We ran transition-state theory with Eckart tunneling on ωB97M-V//ωB97X-D3(BJ) on the gas-phase reaction WH(CH3)5 + H2 → WH2(CH3)4 + CH4 (remark: this method missed its lab check on rates) and found that its decadic logarithm of the fraction of reactive collisions in the infinite-pressure limit at 100 °C is -8.3, its decadic logarithm of the fraction of reactive collisions in the infinite-pressure limit at 200 °C is -7.5, its decadic logarithm of the fraction of reactive collisions in the infinite-pressure limit at 300 °C is -6.9 and its decadic logarithm of the fraction of reactive collisions in the infinite-pressure limit at 400 °C is -6.5.
We ran transition-state theory with Eckart tunneling on ωB97M-V//ωB97X-D3(BJ) on the gas-phase reaction WCl2I3 + HI → WClI4 + HCl (remark: this method missed its lab check on rates; strong spin-orbit coupling is left out) and found that its decadic logarithm of the fraction of reactive collisions in the infinite-pressure limit at 100 °C is -9.5, its decadic logarithm of the fraction of reactive collisions in the infinite-pressure limit at 200 °C is -8.5, its decadic logarithm of the fraction of reactive collisions in the infinite-pressure limit at 300 °C is -7.8 and its decadic logarithm of the fraction of reactive collisions in the infinite-pressure limit at 400 °C is -7.2.
When the reaction Ta(N(CH3)2)5(g) + Si2H6(g) → Ta(N(CH3)2)4(SiH3)(g) + SiH3N(CH3)2(g) is calculated with transition-state theory with Eckart tunneling on ωB97M-V//ωB97X-D3(BJ) (remark: not checked against measurements), the decadic logarithm of the fraction of reactive collisions in the infinite-pressure limit at 100 °C is -21.7, the decadic logarithm of the fraction of reactive collisions in the infinite-pressure limit at 200 °C is -18.8, the decadic logarithm of the fraction of reactive collisions in the infinite-pressure limit at 300 °C is -16.9 and the decadic logarithm of the fraction of reactive collisions in the infinite-pressure limit at 400 °C is -15.5.
When the gas-phase ligand exchange SiH(N(CH3)2)3 + Zn(C2H5)2 → Si(CH2CH3)(N(CH3)2)3 + ZnH(C2H5) is calculated with transition-state theory with Eckart tunneling on ωB97M-V//ωB97X-D3(BJ) (remark: not checked against measurements), the decadic logarithm of the fraction of reactive collisions in the infinite-pressure limit at 100 °C is -21.9, the decadic logarithm of the fraction of reactive collisions in the infinite-pressure limit at 200 °C is -18.9, the decadic logarithm of the fraction of reactive collisions in the infinite-pressure limit at 300 °C is -16.9 and the decadic logarithm of the fraction of reactive collisions in the infinite-pressure limit at 400 °C is -15.5.